Simulation summary

tetragonal AlCo3Mo2 (P4/mmm, No. 123), on the lattice of Ti3Mo2Al
functional: WC
density of electronic states g(E) within roughly 0.2 eV on either side of the Fermi level: 1.076 states/eV per atom
electron spin polarization in an energy window around EF: -17.52 %
largest local magnetic moment (spin contribution): 1.659 Bohr magnetons

monoclinic HfMo4O16Zr (C2, No. 5), +1% biaxial strain in the (001) plane, other dimensions held
functional: r2SCAN
median ħω of optical transitions: 6.970 eV
energy difference ΔE with respect to the unstrained lattice: 1.736 meV per atom
direction-averaged in-plane stress σip (positive for tension): 2.538 GPa

FeTa2Ga2 (P4/mbm)
functional: optB88-vdW
remark: doubtful: it includes the strain energy of another functional's geometry
E_f: -0.06 eV/atom

triclinic C4H20B4Cl2N2O6 (P-1, No. 2), at 3 GPa
functional: r2SCAN+D3(BJ)
B0: 33 GPa